{"formula": "amorphous In-Ga mixed oxide with a molar In-to-Ga ratio of 1:2", "case": "defect-free", "xc": "HSE06 ΔSCF on r²SCAN geometries", "remark": "such values missed their lab check; a learned potential made the glass", "mean over 8 quenched samples of the change in the mean E_B(O 1s) − E_B(Ga 2p) relative to crystalline β-Ga2O3 [eV]": -0.23, "shift in the mean O 1s − Ga 2p binding-energy difference vs. crystalline β-Ga2O3, minimum over 8 quenched samples [eV]": -0.31, "shift of the mean BE(O 1s) − BE(Ga 2p) versus crystalline β-Ga2O3, maximum over 8 quenched samples [eV]": -0.11, "1σ spread of the change in the mean binding energy difference (O 1s − Ga 2p) across 8 quenched samples [eV]": 0.08, "shift in mean E_B(O 1s) − E_B(In 3d) with respect to crystalline In2O3, mean over 8 quenched samples [eV]": 0.19, "lowest value over 8 quenched samples of the change in the mean O 1s less In 3d binding-energy difference relative to crystalline In2O3 [eV]": 0.06}